Calculated properties

According to optB88-vdW//rev-vdW-DF2, MoOCl2* dissociation to MoCl2* and O* on Mo/Si-terminated t-MoSi2(110) (remark: this method puts whole depositions too far uphill) has a reaction energy with each species adsorbed separately of 0.25 eV. At the rev-vdW-DF2 level, the reaction AlH(CH3)2* + TiF4* → AlH(CH3)2F* + TiF3* on Al-terminated γ-TiAl(110) (remark: this method puts whole depositions too far uphill) shows a reaction energy with each species adsorbed separately of 0.59 eV. At the r2SCAN+rVV10 level, the reaction GeCl4 → GeCl3* + Cl* on Ge(100)-(2×1) with two H per dimer, one on each dimer atom (1.28 nm² supercell) (remark: not checked against measurements) shows an E(adsorbed products) − E(separated reactants) of -0.71 eV. According to HSE06-D3(BJ)//r2SCAN+rVV10 with a CCSD(T) cluster correction, the etch step (*O)2Si(CH3)2 + HF(g) + H2O(g) → (*O)SiF(CH3)2 + *OH + H2O(g) (HF breaking the Si-O back bond, with H2O as the proton's relay) on amorphous SiO2 with 4.1 Si-CH3 per nm² (at the Si that starts bonded to O at 1.64, O at 1.65, C at 1.84 and C at 1.85 Å, whose 1.65 Å bond breaks, 1.45 nm² cell) (remark: not checked against measurements; may include the release of crowding strain; one patch of a glass that a learned potential made; one site of one small amorphous model) has a reaction energy from separated reactants to separated products of -0.60 eV and an energy change on forming the adsorbed products from the separated reactants of -0.76 eV. At the r2SCAN+rVV10//rev-vdW-DF2 level, HBr_ads → Br_ads + H_ads on the (110) surface of molybdenum (remark: not checked against measurements) shows a reaction energy with each species adsorbed separately of -2.78 eV. At the rev-vdW-DF2 level, C2H5(a) → CH3(a) + CH2(a), NiAl(110), Al/Ni termination (remark: not checked against measurements) shows a reaction energy with each species adsorbed separately of 0.75 eV. At the RPBE//rev-vdW-DF2 level, CH3CH2CH* dissociation to CH3CH2C* and H* on C54-phase TiSi2(131) with mixed Si/Ti termination (indexed with a < b < c) (remark: not checked against measurements) shows a reaction energy with each species adsorbed separately of 0.41 eV. At the ωB97M-V//r2SCAN+rVV10 level, the reaction O-H* + Hf(MeCp)2Me2 → O-Hf(MeCp)Me2* + MeCpH (Hf(MeCp)2Me2 = dimethylbis(methylcyclopentadienyl)hafnium) on β-Si3N4(0001) surface terminated with 6.0 OH nm⁻² and 6.0 NH nm⁻² (1.50 nm² supercell) (remark: not checked against measurements; the slab has a lower form) shows an E(adsorbed products) − E(separated reactants) of -0.94 eV, a reaction energy from the separated reactants to the separated products of -0.39 eV and a reaction energy for desorption of the gaseous product of 0.55 eV.